1. AsB₂N (Cm, monoclinic), lattice parameters set to B₂NP values: DFT (PBEsol) density of states within about 0.2 eV of the Fermi energy 0.157 states/eV per atom, mean Fermi velocity ⟨vF⟩ 5.739 10⁵ m/s